A (10$\bar{1}$0) slab of Mg-In compound MgIn$_2$ (P$\bar{6}$2m, hexagonal) (19.4 Å slab) was studied in PBEsol, where its N(E) within ~0.2 eV of E$_F$ equals 0.511 states/eV per atom.
Within r2SCAN+D3(BJ), a neutral vacancy on the Mg sublattice (V$_{\mathrm{Mg}}$) (site 3 of 3) in Mg$_7$Sb (magnesium antimonide) (P$\bar{6}$m2, hexagonal) (48 atoms/cell) (remark: doubtful) is found to have a N(E) within ~0.4 eV of E$_F$ of 0.394 states/eV per atom.
A Pd dopant on a Rh site (Pd$_{\mathrm{Rh}}$) in L21 Rh$_2$NiSn (on 1 of 16 sublattice sites) was studied in PBEsol (remark: doubtful: the average over energy may be far from the value at the Fermi level itself, and can even change the other way), where its spin polarization near the Fermi level equals -41.39 %.
Within r²SCAN, BaLaNiO$_4$ (barium lanthanum nickel oxide) (Cmcm, orthorhombic) is found to have a calculated VBM–CBM gap of 0.00 eV.